Within LAK + Boltzmann transport with a constant mean free path, Rh$_{7}$B$_{3}$ (P6$_{3}$mc) (relaxed using the r2SCAN functional) (remark: the same calculation in r2SCAN missed its lab check) is found to have an ordinary weak-field Hall coefficient at 295 K (negative if electron-like) (field along a) of 0.134 ×10⁻¹⁰ m³/C, an ordinary weak-field Hall coefficient at 295 K (negative if electron-like) (field along c) of 3.10 ×10⁻¹⁰ m³/C and an ordinary weak-field Hall coefficient at 295 K (negative if electron-like) (averaged over directions) of 1.12 ×10⁻¹⁰ m³/C.
Within HSE06 + Boltzmann transport with a constant relaxation time, AgMo$_{6}$Te$_{6}$ (C2/m) (structure optimized with r2SCAN, axes chosen so that a > c > b) (remark: the same calculation in r2SCAN missed its lab check on Hall coefficients for a constant mean free path; without dispersion, so weakly bound layers or chains may lie too far apart; the mean Hall coefficient's sign depends on the scattering that is assumed; so anisotropic that a polycrystal's value can lie far from the mean) is found to have an ordinary weak-field Hall coefficient at 295 K (negative if electron-like) (averaged over directions) of 1.46 ×10⁻¹⁰ m³/C.
Within LAK + Boltzmann transport with a constant mean free path, Nb$_{3}$Al$_{2}$N (P4$_{1}$32) (relaxed using the r2SCAN functional) (remark: the same calculation in r2SCAN missed its lab check) is found to have an ordinary weak-field Hall coefficient at 295 K (negative if electron-like) of 16.0 ×10⁻¹⁰ m³/C.
Rh$_{2}$Al$_{9}$ (P2$_{1}$/c) (r²SCAN geometry, a < b < c setting) was studied in HSE06 + Boltzmann transport with a constant relaxation time (remark: the same calculation in r2SCAN missed its lab check on Hall coefficients for a constant mean free path), where its ordinary weak-field Hall coefficient at 295 K (negative if electron-like) (averaged over directions) equals 3.15 ×10⁻¹⁰ m³/C.
Within LAK + Boltzmann transport with a constant mean free path, L12 TaRh$_{3}$ (Pm$\bar{3}$m) (relaxed using the r2SCAN functional) (remark: the same calculation in r2SCAN missed its lab check) is found to have an ordinary weak-field Hall coefficient at 295 K (negative if electron-like) of 1.02 ×10⁻¹⁰ m³/C.
SrNi$_{12}$B$_{6}$ (R$\bar{3}$m) (relaxed using the r2SCAN functional) was studied in HSE06 + Boltzmann transport with a constant mean free path (remark: the same calculation in r2SCAN missed its lab check), where its ordinary weak-field Hall coefficient at 295 K (negative if electron-like) (field along a) equals -1.90 ×10⁻¹⁰ m³/C, its ordinary weak-field Hall coefficient at 295 K (negative if electron-like) (field along c) equals -1.98 ×10⁻¹⁰ m³/C and its ordinary weak-field Hall coefficient at 295 K (negative if electron-like) (averaged over directions) equals -1.93 ×10⁻¹⁰ m³/C.
Within LAK + Boltzmann transport with a constant mean free path, BaZnSi (P6$_{3}$/mmc) (relaxed using the r2SCAN functional) (remark: the same calculation in r2SCAN missed its lab check; the mean Hall coefficient's sign depends on the scattering that is assumed; so anisotropic that a polycrystal's value can lie far from the mean) is found to have an ordinary weak-field Hall coefficient at 295 K (negative if electron-like) (field along a) of -28.9 ×10⁻¹⁰ m³/C, an ordinary weak-field Hall coefficient at 295 K (negative if electron-like) (field along c) of 12.4 ×10⁻¹⁰ m³/C and an ordinary weak-field Hall coefficient at 295 K (negative if electron-like) (averaged over directions) of -15.1 ×10⁻¹⁰ m³/C.
Within PBEsol + Boltzmann transport with a constant mean free path, LaRuSi2 (P21/m) (r2SCAN structure, axes b < a < c) (remark: the same calculation in r2SCAN missed its lab check; a component's sign depends on the scattering that is assumed) is found to have an ordinary weak-field Hall coefficient at 295 K (negative if electron-like) (averaged over directions) of 1.70 ×10⁻¹⁰ m³/C.
SrCd$_{2}$Ga$_{2}$ (I4/mmm) (relaxed using the r2SCAN functional) was studied in r2SCAN + Boltzmann transport with a constant relaxation time (remark: this method missed its lab check on Hall coefficients for a constant mean free path), where its ordinary weak-field Hall coefficient at 295 K (negative if electron-like) (field along a) equals 1.10 ×10⁻¹⁰ m³/C, its ordinary weak-field Hall coefficient at 295 K (negative if electron-like) (field along c) equals 0.014 ×10⁻¹⁰ m³/C and its ordinary weak-field Hall coefficient at 295 K (negative if electron-like) (averaged over directions) equals 0.741 ×10⁻¹⁰ m³/C.
Within HSE06 + Boltzmann transport with a constant mean free path, SrNi$_{2}$Ge$_{2}$ (I4/mmm) (relaxed using the r2SCAN functional) (remark: the same calculation in r2SCAN missed its lab check) is found to have an ordinary weak-field Hall coefficient at 295 K (negative if electron-like) (field along a) of 0.102 ×10⁻¹⁰ m³/C, an ordinary weak-field Hall coefficient at 295 K (negative if electron-like) (field along c) of 0.540 ×10⁻¹⁰ m³/C and an ordinary weak-field Hall coefficient at 295 K (negative if electron-like) (averaged over directions) of 0.248 ×10⁻¹⁰ m³/C.
RbBi2 (Fd-3m) (r2SCAN structure) was studied in r2SCAN + Boltzmann transport with a constant relaxation time (remark: this method missed its lab check on Hall coefficients for a constant mean free path; without dispersion, so weakly bound layers or chains may lie too far apart), where its ordinary weak-field Hall coefficient at 295 K (negative if electron-like) equals -0.784 ×10⁻¹⁰ m³/C.
PtPb (P6$_{3}$/mmc) (relaxed using the r2SCAN functional) was studied in PBEsol + Boltzmann transport with a constant mean free path (remark: the same calculation in r2SCAN missed its lab check; the mean Hall coefficient's sign depends on the scattering that is assumed), where its ordinary weak-field Hall coefficient at 295 K (negative if electron-like) (field along a) equals -0.069 ×10⁻¹⁰ m³/C, its ordinary weak-field Hall coefficient at 295 K (negative if electron-like) (field along c) equals -0.633 ×10⁻¹⁰ m³/C and its ordinary weak-field Hall coefficient at 295 K (negative if electron-like) (averaged over directions) equals -0.257 ×10⁻¹⁰ m³/C.
Within r2SCAN + SOC + Boltzmann transport with a constant mean free path, monoclinic CoGe (C2/m) (r2SCAN structure, axes b < c < a) (remark: the same calculation in r2SCAN missed its lab check; so anisotropic that a polycrystal's value can lie far from the mean) is found to have an ordinary weak-field Hall coefficient at 295 K (negative if electron-like) (averaged over directions) of 0.529 ×10⁻¹⁰ m³/C.
Within PBEsol + Boltzmann transport with a constant relaxation time, Ba$_{3}$Al$_{5}$ (P6$_{3}$/mmc) (relaxed using the r2SCAN functional) (remark: the same calculation in r2SCAN missed its lab check on Hall coefficients for a constant mean free path; the mean Hall coefficient's sign depends on the scattering that is assumed) is found to have an ordinary weak-field Hall coefficient at 295 K (negative if electron-like) (field along a) of 2.32 ×10⁻¹⁰ m³/C, an ordinary weak-field Hall coefficient at 295 K (negative if electron-like) (field along c) of -10.4 ×10⁻¹⁰ m³/C and an ordinary weak-field Hall coefficient at 295 K (negative if electron-like) (averaged over directions) of -1.94 ×10⁻¹⁰ m³/C.
Within r2SCAN + Boltzmann transport with a constant relaxation time, Y2RhSi3 (P63/mmc) (r2SCAN structure) (remark: this method missed its lab check on Hall coefficients for a constant mean free path) is found to have an ordinary weak-field Hall coefficient at 295 K (negative if electron-like) (field along a) of 3.27 ×10⁻¹⁰ m³/C, an ordinary weak-field Hall coefficient at 295 K (negative if electron-like) (field along c) of 30.0 ×10⁻¹⁰ m³/C and an ordinary weak-field Hall coefficient at 295 K (negative if electron-like) (averaged over directions) of 12.2 ×10⁻¹⁰ m³/C.
Sc$_{3}$GaC (Pm$\bar{3}$m) (relaxed using the r2SCAN functional) was studied in r2SCAN + SOC + Boltzmann transport with a constant mean free path (remark: the same calculation in r2SCAN missed its lab check; its Fermi surface is small, so slight doping could change this greatly), where its ordinary weak-field Hall coefficient at 295 K (negative if electron-like) equals -157 ×10⁻¹⁰ m³/C.